DFT results

When Ga₃AlP₂Sb₂ (space group R3m) (under uniaxial strain of +2.4% in the [11-20] direction, other dimensions fixed) is calculated with r2SCAN, the strain-induced change in total energy is 4.801 meV atom⁻¹ and the stress along the uniaxial loading direction (positive for tension) is 2.622 GPa.
When Hf2AlSi2 (space group Immm) is calculated with r2SCAN, the average volume per atom is 16.6 Å³/atom.
When GaAl₃N₃P (space group Cm) (-3% (010) biaxial strain) is calculated with r2SCAN, the calculated Eg is 0.88 eV.
We ran r2SCAN on MoPt₄ (space group I4/m) and found that its heat of formation is -0.28 eV atom⁻¹.
We ran PET-OMAD-S (machine-learned potential) on Ge5SSe3Te (space group I4mm) and found that its lowest q = 0 optical phonon frequency ν_opt (minus sign if imaginary) is -101.9 cm⁻¹.
We ran GW (G0W0@r2SCAN) on RbIn₂ClBr₂ (space group I4/mmm) (at the lattice parameters of KIn₂ClBr₂) and found that its calculated Eg is 2.90 eV.
When Sr2CuO2Se (space group P4/mmm) is calculated with PBEsol, the mean density of states in a window of roughly ±0.4 eV centred on EF is 0.319 states/eV per atom and the highest Γ-point phonon frequency of the simulation cell is 546.6 cm⁻¹.
When BaO₃ (space group Aea2) (under 7.5 GPa) is calculated with MACE-MPA-0 (machine-learned potential) (remark: doubtful: it relaxed to a cell whose proportions differ from the given one's by over 8%; without LO-TO splitting), the top zone-centre optical mode is 877 cm⁻¹.
We ran PBEsol on Mn₂CoNi₉ (space group P-3m1) and found that its bulk modulus is 211 GPa.
When La2IrNi (space group R3m) is calculated with PBEsol+DMFT, the largest persistent d-electron local moment in the paramagnet is 0.059 Bohr magnetons, the highest instantaneous on-site magnetic moment of the d electrons is 1.042 Bohr magnetons and the effective mass enhancement is 1.062.
When Al₂Tl₂SSe₃ (space group P3m1) is calculated with r2SCAN, the average volume per atom is 23.1 Å³/atom.
We ran r2SCAN on Mg2AuGaS4 (space group I-42m) and found that its lowest q = 0 optical phonon frequency ν_opt (minus sign if imaginary) is -33.42 cm⁻¹, its average ε∞ is 5.469, its static refractive index n(0) averaged over directions is 2.339 and its ne − no is -0.150.